[DFT (r2SCAN)] CSi [F-43m, #216], vacant C site at the C-core 90° Shockley partial dislocation, Burgers vector 1/6⟨112⟩, line along ⟨110⟩, glide plane (111), core structure: glide set, with the double-period reconstruction, one defect per 12.3 Å of line (remark: this method missed its lab check in Si): binding energy to the dislocation (positive if they attract, Fermi level at mid-gap, charge 0 at the core and +2 in the bulk) = 2.57 eV, binding energy to the dislocation (positive if they attract, charge +2) = 1.24 eV, binding energy to the dislocation (positive if they attract, charge +1) = 2.58 eV, binding energy to the dislocation (positive if they attract, charge 0) = 3.68 eV